Computed values

## ZrTa4C5 (I4/m), Ge on the C site (next to 4 Ta and 2 Zr), 1 out of 15
DFT-PBE results
remark: doubtful: it includes the strain energy of another functional's geometry
substitutional energy: 4.15 eV

## L12 MnPt3 (Pm-3m), Cu on the Mn site, 1 out of 8
DFT (r2SCAN) results
remark: doubtful: it includes the strain energy of another functional's geometry
substitutional energy: 1.66 eV